With DFT (r2SCAN), we obtain for the Li₄PH(001) surface (space group #88) (d_slab = 12.1 Å) an EA of 1.79 eV.
Calculations on a sheet of SnPtSe4 (space group P2/m) (2 layers) with WC yield an EA of 4.63 eV.
Calculations on the Al₃P₂As(11-20) surface (space group #156) (d_slab = 7.8 Å) with PBE+D3(BJ) yield an EA of 4.31 eV.
With hybrid DFT (HSE06), we obtain for a sheet of MoAsF (space group R3m) (1 layer) (remark: doubtful) an EA of 4.30 eV.
Calculations on the tetragonal thallium indium ditelluride(100) surface (space group #140) (d_slab = 12.6 Å) with HSE06@PBE yield an EA of 4.36 eV.
With HSE06@PBE, we obtain for the Li₂SnN₂(10-11) surface (space group #164) (d_slab = 10.0 Å) an EA of 2.05 eV.
With DFT-PBE, we obtain for a freestanding sheet of Hf₂Zr₂S₄TeSe₃ an EA of 5.17 eV.
Calculations on a sheet of SnSSe (space group P-3m1) (4 layers) with PBE+D3(BJ) yield an EA of 5.07 eV.
With PBE+D4, we obtain for a freestanding sheet of BiGaCS (space group #160) (2 ML) (remark: doubtful) an EA of 5.89 eV.
Calculations on a freestanding sheet of trigonal indium sulphide (space group #164) (3 ML) with r2SCAN+D3(BJ) yield an EA of 6.02 eV.
With PBEsol+D3, we obtain for the InGaSb₂(11-20) surface (space group #156) (d_slab = 6.8 Å) an EA of 4.29 eV.
Calculations on the (11-20) surface of In4AlAs5 (space group R3m) (6.5 Å film) with DFT-PBE yield an EA of 4.47 eV.
Calculations on the α-lithium metaaluminate(11-20) surface (d_slab = 8.4 Å) with DFT-PBE yield an EA of 2.25 eV.
With HSEsol, we obtain for the SnSi₂Ge₃(010) surface (space group #44) (18.2-Å-thick slab passivated with hydrogen) an EA of 3.54 eV.
With revPBE, we obtain for the GaVC₂(11-20) surface (space group #186) (d_slab = 8.2 Å) an EA of 3.50 eV.
With PBE0@PBE, we obtain for a freestanding sheet of Sn₄Se₅S₃ (remark: doubtful) an EA of 4.90 eV.
In the lab, the (110) surface of GaSb (F-43m) shows an electron affinity of 4.06 eV (single crystal, (110) face, photoelectric threshold minus gap). Calculations on the (110) face of GaSb (gallium antimonide) (d_slab = 13.0 Å) with DFT (r2SCAN) yield an EA of 4.04 eV.
Experimentally, CdS (P63mc) has an electron affinity of 4.5 eV (approximate value). Calculations on the (11-20) face of CdS (cadmium(II) sulfide) (space group #194) (d_slab = 11.5 Å) with DFT-PBE yield an EA of 4.75 eV.
With LAK, we obtain for the rock-salt yttrium mononitride(001) surface (d_slab = 14.6 Å) an EA of 2.71 eV.
Calculations on a (110)-oriented film of InP (indium(III) phosphide) (around 8 Å in thickness) with DFT (r2SCAN) yield an EA of 3.90 eV.
Measurements on PbS (Fm-3m) find an electron affinity of 4.6 eV (300 K). With hybrid DFT (HSE06), we obtain for the (001) surface of galena (PbS) (space group Fm-3m) (11.8 Å film) an EA of 3.00 eV.
Calculations on a freestanding sheet of In₄TeSSe₂ (space group #8) (1-layer slab) with PBE+D4 (remark: doubtful) yield an EA of 4.63 eV.
With HSEsol, we obtain for the In₃GaTe₄(100) surface (space group #121) (d_slab = 12.4 Å) an EA of 4.72 eV.
With DFT-PBEsol, we obtain for the (111) surface of Cs2GeCl6 (space group Fm-3m) (17.7 Å film) an EA of 4.31 eV.